Simulation summary

r2SCAN+rVV10 gives the reaction O-H* + O-Pd(acac)* → (O)2Pd* + Hacac (later ligand exchange; following O-H* + Pd(acac)2 → O-Pd(acac)* + Hacac; the grafted Pd is bonded to one O and one OH of the surface) on a-SiO2 surface with an areal OH density of 4.1 × 10¹⁴ cm⁻² (lateral cell size 1.45 nm²) (remark: may be largely strain; one patch of a glass that a learned potential made) a d_Pd–O (newly formed bond, final state) of 1.89 Å.